{"formula": "tetragonal molybdenum dioxide", "case": "(100) slab, 9.3 Å film", "xc": "PBE", "specific surface energy [J m⁻²]": 1.17}